First-principles data

HSE06 predicts that the Mg3Zn2O5(0 1 0) surface in Immm (8.6 Å thick film) has an E_vac − E_CBM of 2.17 eV.

MACE-MPA-0 (machine-learned potential) gives the (100) surface of Au3CuSn4 in C2/m (5.5 Å film) a surface energy of 0.69 J m⁻².

PBE predicts that TiGe3As4O2 in P1 has a highest phonon frequency at q = 0 for the cell used in the calculation of 696.0 cm⁻¹ and a hole effective mass mh* harmonically averaged over directions of 0.690 mₑ.

r2SCAN predicts that PtNiAl2 in P21 (remark: doubtful: it includes the strain energy of another functional's geometry) has a formation enthalpy of -0.88 eV per atom.